Computed values

CrVO5 (No. 11) | r2SCAN+U+rVV10 | density 3.95 g/cm³ | energy above competing phases 88 meV/atom
Cs2Ge2SiO7 (No. 15) | r2SCAN+rVV10 | density 4.41 g/cm³ | cohesive energy 5.10 eV/atom
Rh2InSb (No. 225) | r²SCAN | density 10.82 g/cm³ | energy above competing phases 255 meV/atom | cohesive energy 4.23 eV/atom | states at Fermi level 0.79 per eV per atom
Hf2Ta2B2C3 (No. 187) | r²SCAN | density 13.06 g/cm³ | energy above competing phases 8 meV/atom | cohesive energy 8.01 eV/atom | states at Fermi level 0.13 per eV per atom
Ti13Se8S18 (No. 164) | r2SCAN+rVV10 | density 3.88 g/cm³ | energy above competing phases 30 meV/atom | cohesive energy 5.04 eV/atom | states at Fermi level 0.16 per eV per atom
Mg2CdAs2 (No. 186), spin-paired calculation | r²SCAN | density 4.23 g/cm³ | cohesive energy 2.60 eV/atom
Cu2HgSiTe2S2 (No. 5) | r²SCAN | density 6.02 g/cm³ | energy above competing phases 77 meV/atom | cohesive energy 3.20 eV/atom
MgSnO2(OH)2 (No. 14) | r2SCAN+rVV10 | density 4.73 g/cm³ | energy above competing phases 10 meV/atom | cohesive energy 4.58 eV/atom